Within SevenNet-l3i5 (machine-learned potential), BaFe2Se4 (space group #87) (remark: not the ground state) is found to have a formation energy of -0.74 eV per atom. A (110)-oriented surface of Cu2SnS2Se (space group #36) (5.8 Å thick) was studied in N12-SX, where its ionization potential equals 5.50 eV. CoTeMoO6 (space group #18) was studied in r²SCAN+rVV10 (remark: not the ground state), where its net magnetic moment equals 0.33 μB per atom. AuSn4Sb3 (space group #31) was studied in r²SCAN+SOC, where its density of states within about 0.4 eV of the Fermi level equals 0.173 states/eV per atom. Within DFT (r2SCAN), SrPbZr2Se6 (space group Pmn21) is found to have a mean distance from Pb to its 8 nearest neighbours of 3.267 Å. Within DFT (r2SCAN), a (100)-oriented surface of Nb6MoCr (space group #139) (6.8 Å thick) (remark: doubtful) is found to have a spin polarisation near the Fermi level of 10.43 % and a largest spin moment on one atom of 3.225 μB. VNiGe (space group #11) was studied in BLYP, where its density of states within about 0.2 eV of the Fermi level equals 0.586 states/eV per atom. Within SevenNet-0 (machine-learned potential), Ti4H7F (space group #215) is found to have a volume of 7.4 Å³ per atom. Tantalum-site niobium (NbTa) in TaNi6Zn (space group #123) (1 in every 4 substituted) was studied in DFT (r2SCAN), where its lattice constant a equals 3.610 Å, its lattice constant c equals 7.037 Å, its mean distance from the doped site to its 12 nearest neighbours equals 2.549 Å and its change in volume per atom equals 0.043 %. ScAgGa (space group P-6m2) was studied in DFT (PBEsol), where its elastic constant C33 equals 118.9 GPa, its elastic constant C44 equals 45.57 GPa and its Poisson's ratio (Hill average) equals 0.273. The (010) surface of CaNbBi2O8 (space group Cmmm) (7.1 Å film) was studied in MACE-MPA-0 (machine-learned potential), where its surface energy equals 0.35 J/m². Within MACE-MPA-0 (machine-learned potential), the (110) surface of Hf2NbCN2 (space group I4mm) (4.5 Å film) is found to have a surface energy of 1.59 J/m². Within WC, a (110)-oriented surface of ordered Mg1.5Zn1.5Ga (space group #63) (7.7 Å thick) is found to have a work function of 3.32 eV. Within r²SCAN+D3(BJ), As2O3 (space group #5) is found to have a hole mass (harmonic mean over directions) of 1.248 m_e. A neutral P vacancy (next to 2 Mo, 1 P and 2 W) in W2Mo2P5As3 (space group Cm) (36-atom cell) was studied in hybrid DFT (HSE06), where its density of states within about 0.4 eV of the Fermi level equals 0.243 states/eV per atom. Within hybrid DFT (HSE06), a (010)-oriented surface of Pb5SSe3Te (space group #8) (4.3 Å thick) is found to have a computed smallest direct gap of 2.055 eV.